Computed values

Task: estimate the mTASK result for the neutral Li interstitial in monoclinic Al₆PAs₃Sb₂ (Pm) (periodic cell with 24 atoms).
Answer: calculated widest band gap in the vicinity of the Fermi level 1.881 eV and calculated gap between the highest occupied and lowest unoccupied levels 0.000 eV

Task: estimate the DFT (r2SCAN) result for a (112̄0) slab of trigonal Zn₄SSe₃ (P3m1) (5.9 Å thick film).
Answer: surface energy 0.4 J m-2

Q: What does DFT (LDA) give for a neutral In interstitial in monoclinic In₄Ga₂AlP₇ (Cm) (42-atom supercell, referenced to the pure elements) (remark: doubtful: it includes the strain energy of another functional's geometry)?
A: The E_form is 3.3 eV.

Q: What does DFT (r2SCAN) give for tetragonal Tl₂MnCl₂Br₄ (I4/mmm)?
A: The maximum local spin moment is 3.092 Bohr magnetons.

Q: What does DFT-PBEsol give for rhombohedral Ta₅Ga₂C₃ (R3̄m)?
A: The incompressibility is 231 GPa.

Q: What does SevenNet-0 (machine-learned potential) give for rhombohedral PdAuIn (R3̄m) (remark: doubtful: the cell is unstable against strain in DFT)?
A: The GH is 7.37 GPa, the Hill-averaged Young's modulus is 21.45 GPa, the elastic stiffness coefficient c11 is 113.3 GPa, the elastic stiffness coefficient c12 is 99.77 GPa, the elastic stiffness coefficient c13 is 54.38 GPa and the elastic stiffness coefficient c33 is 99.44 GPa.

Q: What does DFT (LDA) give for P substituting for O (5-fold site) in BaAl2O4 (P6322) (1 in 24)?
A: The net μ_spin per cell is 1 Bohr magnetons and the maximum local spin moment is 0.745 Bohr magnetons.

Task: estimate the DFT-PBEsol result for a (100) slab of tetragonal LaRu₂GeSi (I4mm) (4.2 Å thick film).
Answer: calculated VBM–CBM gap 0.0 eV